crystal  space group  theory  remark  result
bcc Na(110)/orthorhombic Cu3Sn(100) junction, coincidence cell 2  -  r2SCAN+rVV10  -  interface separation energy 1.17 J m-2; smallest cross-interface atomic separation 2.72 Å; Φ(Na) − Φ(Cu3Sn) -1.86 eV
PbBi2Nb2O9 (lead bismuth niobate)  Cmc21  DFT (r2SCAN)  -  magnetic moment per atom 0.00 μB per atom
Ca(111) coating on LaScO3(100)  -  r2SCAN+rVV10 with HSE06 band edges  -  n-type SBH 1.25 eV
Ga3AlP4  I-42m  r2SCAN+rVV10  -  r2SCAN+rVV10 work of adhesion Wad with Mg(0001) 1.12 J m-2; r2SCAN+rVV10 interfacial energy with Mg(0001) 0.68 J m-2; ratio of work of adhesion to work of cohesion for the interface with Mg(0001) (DFT, r2SCAN+rVV10) 0.788
P-6m2 TaN(10-10) on R-3m Y2C(10-14)  -  r2SCAN+rVV10  -  interface separation energy 2.01 J m-2; smallest cross-interface atomic separation 2.34 Å; Φ(TaN) − Φ(Y2C) 2.63 eV
In0.0625Al0.375Ga0.5625As/In0.5Al0.5As0.25P0.75 grown on In0.375Al0.625As(001)  -  HSE06+SOC  -  CBO (In0.5Al0.5As0.25P0.75 relative to In0.0625Al0.375Ga0.5625As) 0.121 eV; VBO (In0.0625Al0.375Ga0.5625As relative to In0.5Al0.5As0.25P0.75) 0.448 eV; calculated Eg(In0.0625Al0.375Ga0.5625As) 1.37 eV; calculated Eg(In0.5Al0.5As0.25P0.75) 1.94 eV
P63/mmc TiSe(10-10) on Cmcm KCuO2(010)  -  r2SCAN+rVV10  this method failed a lab check: work of separation  interface separation energy 0.155 J m-2
trigonal Te(10-10)/tetragonal ZnSnAs2(101) heterostructure  -  r2SCAN+rVV10 with HSE06 band edges  -  VBO (Te relative to ZnSnAs2) 0.478 eV; CBO (Te relative to ZnSnAs2) 0.246 eV
Fm-3m SrF2(111) on P63mc PbI2(0001) [4H polytype]  -  r2SCAN+rVV10  -  interface separation energy 0.171 J m-2; smallest cross-interface atomic separation 3.14 Å; interface dipole potential step ΔV -0.0413 eV
zinc-blende ZnTe(110)/monoclinic Cu2SnS3(010) heterostructure  -  r2SCAN+rVV10 with HSE06 band edges  -  VBO (ZnTe relative to Cu2SnS3) 0.195 eV; CBO (ZnTe relative to Cu2SnS3) 1.63 eV
fcc Cu(100) contact to α-BaCu2S2(100)  -  r2SCAN+rVV10 with HSE06 band edges  this method failed a lab check: a barrier's change between two metals on one substrate  n-type SBH 1.06 eV; p-type SBH 0.976 eV
body-centered tetragonal In(101)/PbFCl-type LaSF(001) junction  -  r2SCAN+rVV10  this method failed a lab check: work of separation  interface separation energy 0.554 J m-2
cubic ZrN(100) contact to orthorhombic BaTiO3(100)  -  r2SCAN+rVV10 with HSE06 band edges  this method failed a lab check: a barrier's change between two metals on one substrate  n-type SBH 0.180 eV; p-type SBH 3.34 eV
calcite-type gallium borate  -  derived from HSE06 and from an estimate of the branch point (r2SCAN)  -  shifted charge neutrality level (CNL) relative to the CBM -2.155 eV
rock-salt PaAs(100) contact to cubic BaO(100)  -  r2SCAN+rVV10 with HSE06 band edges  this method failed a lab check: a barrier's change between two metals on one substrate  n-type SBH -0.0260 eV; p-type SBH 3.25 eV
rhombohedral Pt3Te4(0001)/α-W(111) junction, coincidence cell 4  -  r2SCAN+rVV10  -  interface separation energy 2.18 J m-2; smallest cross-interface atomic separation 2.60 Å; Φ(Pt3Te4) − Φ(W) 0.490 eV
Immm V3B4(001) on Pnma NiSi(111)  -  r2SCAN+rVV10  -  interface separation energy 4.54 J m-2; smallest cross-interface atomic separation 2.08 Å; Φ(V3B4) − Φ(NiSi) -0.257 eV
triclinic Ca2V2O7(101)/ferroelectric orthorhombic HfO2(100) junction, coincidence cell 2  -  r2SCAN+rVV10  -  interface separation energy 1.19 J m-2; smallest cross-interface atomic separation 1.93 Å; interface dipole potential step ΔV -1.38 eV
tetragonal AlInP2(100) [zincblende (110)]/rhombohedral Al2O3(0001) heterostructure  -  r2SCAN+rVV10 with HSE06 band edges  -  VBO (AlInP2 relative to Al2O3) 3.12 eV; CBO (AlInP2 relative to Al2O3) -2.88 eV
cubic CoAl(110)/chalcopyrite AgAlTe2(103) junction, coincidence cell 4  -  r2SCAN+rVV10  -  smallest cross-interface atomic separation 2.28 Å; interface dipole potential step ΔV -0.237 eV
wurtzite-derived Mg2SbN3  -  DFT (r2SCAN)  -  rigidity modulus 65 GPa; Young modulus 165 GPa
cubic SrO(100)/cubic PbS(100) junction  -  r2SCAN+rVV10  -  interface separation energy 0.560 J m-2; smallest cross-interface atomic separation 2.50 Å; interface dipole potential step ΔV -1.41 eV
Nb(110) coating on TiN(001)  -  r2SCAN+rVV10  -  work of interfacial separation per unit area 2.83 J m-2; work of adhesion (lesser of the work of separation and twice the metal surface energy) 2.83 J m-2; wetting angle 81.8 deg; interfacial distance 2.17 Å
(01-12) Mg3MoO6 surface  R-3  DFT (r2SCAN)  -  surface formation energy 1.10 J m-2
monolayer YOBr stacked on monolayer HfSeS  -  HSE06 with r2SCAN's spin-orbit shift  -  calculated Eg(HfSeS) 1.41 eV; calculated Eg(YOBr) 5.89 eV
Fm-3m Ag(100) on Pnma CaSnO3(010)  -  r2SCAN+rVV10 with HSE06 band edges  this method failed a lab check: a barrier's change between two metals on one substrate  n-type SBH 1.21 eV; p-type SBH 3.00 eV
cubic NiAl(111) contact to zircon-type YVO4(100)  -  r2SCAN+rVV10 with HSE06 band edges  this method failed a lab check: a barrier's change between two metals on one substrate  n-type SBH 0.306 eV; p-type SBH 4.15 eV
rhombohedral Sb2Te3(0001)/tetragonal ZnP2(001) junction  -  r2SCAN+rVV10  -  interface separation energy 0.361 J m-2; smallest cross-interface atomic separation 2.82 Å; interface dipole potential step ΔV -0.200 eV
cubic RuAl(110)/tetragonal BaTiO3(100) junction  -  r2SCAN+rVV10  this method failed a lab check: work of separation  interface separation energy 1.94 J m-2
F-43m TaRuSb(110) on F-43m InP(110)  -  r2SCAN+rVV10 with HSE06 band edges  -  VBO (TaRuSb relative to InP) 1.12 eV; CBO (TaRuSb relative to InP) 0.983 eV
Mo2CuAl5  P4/mmm  DFT (r2SCAN)  -  formation enthalpy -0.31 eV per atom
fcc Pt(110)/α-SrTa2O6(100) junction  -  r2SCAN+rVV10  this method failed a lab check: work of separation  interface separation energy 1.53 J m-2